Computed values

| Formula | Space group | Case | Functional | Result |
|---|---|---|---|---|
| silver niobium sulfide (Ag3NbS4) | P-43m | - | PBE0 | calculated minimum direct band gap 3.631 eV |
| yttrium scandium aluminum oxide (YScAl2O6) | P-3m1 | (10-10)-plane biaxial strain: -1.2% | DFT (PBEsol) | E_strain 3.178 meV/atom; half-trace of the in-plane stress tensor (compression negative) -3.719 GPa |